Simulation summary

HSE06 predicts that an O vacancy with added H near the interface of monoclinic HfO2(001) on amorphous SiO2 (0.2 Å into the monoclinic HfO2 from interface 1) (remark: one site in one model; a metastable level; the passivant doesn't stay bonded at the defect; the defect moves or rebonds away from this site; includes a wider rearrangement of the stack; its depth differs with its charge; this method missed its lab check) has a thermodynamic transition level ε(+2/+1) referenced to the valence band maximum of monoclinic HfO2 of 2.42 eV.